formula; system; functional; remark; result
clean Ru(0001); "reaction [C4H11O3Si]H* + Ru(EtCp)2 → [C4H11O3Si]Ru(EtCp)* + EtCpH (Ru(EtCp)2 = bis(ethylcyclopentadienyl)ruthenium) at a full inhibitor layer of butyltrihydroxysilane (bound by Si(nBu)(OH)3 → SiC4H11O3* + ½ H2; 5.1 per nm²), 10 Pa gas pressure, 1.57 nm² cell"; transition-state theory on r2SCAN+rVV10; "not checked against measurements; from a constrained structure, not a true saddle; with estimated vibrations"; "log10 of the prefactor of the reaction from the adsorbed state in s⁻¹ (250 °C) 12.8; log10 of the rate constant of the reaction from the adsorbed state in s⁻¹ (250 °C) -32.8"
clean W(110); "reaction SiH2I2 → SiH2I* + I* at a full inhibitor layer of butanethiol (bound by BuSH → C4H9S* + ½ H2; 6.1 per nm²), less one molecule per cell,, 10 Pa gas pressure, 1.48 nm² cell"; transition-state theory on r2SCAN+rVV10; "not checked against measurements; from a constrained structure, not a true saddle; the inhibitors move aside, over an unknown barrier; the reference layer relaxed to a lower form; the top may be a constrained point on the way into the layer; with estimated vibrations"; "log10 of the prefactor of the reaction from the adsorbed state in s⁻¹ (400 °C) 12.2; log10 of the rate constant of the reaction from the adsorbed state in s⁻¹ (400 °C) 9.1"
clean Cu(111); "reaction Ru(tmm)(CO)3 → Ru(tmm)(CO)2* + CO* (Ru(tmm)(CO)3 = tricarbonyl(trimethylenemethane)ruthenium) at a full inhibitor layer of benzotriazole (bound by benzotriazole → C6H4N3* + ½ H2; 4.7 per nm²), less one molecule per cell,, 10 Pa gas pressure, 1.48 nm² cell"; transition-state theory on r2SCAN+rVV10; "not checked against measurements; the inhibitors move aside, over an unknown barrier; with estimated vibrations"; "log10 of the prefactor of the reaction from the adsorbed state in s⁻¹ (250 °C) 12.6; log10 of the rate constant of the reaction from the adsorbed state in s⁻¹ (250 °C) -4.2"
amorphous HfO2 with 6.7 OH/nm²; "reaction O-[C5H10F3Si]* + Hf(NMe2)4 → O-Hf(NMe2)3* + [C5H10F3Si]NMe2 (Hf(NMe2)4 = tetrakis(dimethylamido)hafnium) at a full inhibitor layer of (dimethylamino)dimethyl(3,3,3-trifluoropropyl)silane (bound by SiMe2(C2H4CF3)(NMe2) + H* → SiC5H10F3* + C2H7N; 1.7 per nm²), 10 Pa gas pressure, 1.19 nm² cell"; transition-state theory on r2SCAN+rVV10; "not checked against measurements; an unconfirmed saddle; one patch of a glass that a learned potential made; other bonds change too; with estimated vibrations"; "log10 of the prefactor of the reaction from the adsorbed state in s⁻¹ (250 °C) 6.8; log10 of the rate constant of the reaction from the adsorbed state in s⁻¹ (250 °C) -6.7"
O-precovered Mo(110) (θ = 0.5 ML, threefold hollows, 2×1 structure); "reaction MoO2Cl2 → MoO2Cl* + Cl* at a full inhibitor layer of aniline (bound by aniline → C6H6N* + ½ H2; 3.9 per nm²), less one molecule per cell,, 10 Pa gas pressure, 1.82 nm² cell"; transition-state theory on r2SCAN+rVV10; "not checked against measurements; a higher saddle may lie on the way; the inhibitors move aside, over an unknown barrier; with estimated vibrations"; "log10 of the prefactor of the reaction from the adsorbed state in s⁻¹ (400 °C) 13.2; log10 of the rate constant of the reaction from the adsorbed state in s⁻¹ (400 °C) 0.7"
TiN(111) surface with a full O monolayer at bulk-continuation N sites, one in three O present as O-H; "reaction Ru(PhEt)(Et-chd) → C16H21Ru* + H* (by C-H scission; Ru(PhEt)(Et-chd) = (1-ethyl-1,4-cyclohexadiene)(ethylbenzene)ruthenium), 10 Pa gas pressure, 0.93 nm² cell"; transition-state theory on r2SCAN+rVV10; "this method missed its lab check on sticking probabilities; crowded by its periodic images; with estimated vibrations"; "log10 of the prefactor of the reaction from the adsorbed state in s⁻¹ (250 °C) 10.5; log10 of the rate constant of the reaction from the adsorbed state in s⁻¹ (250 °C) -21.3"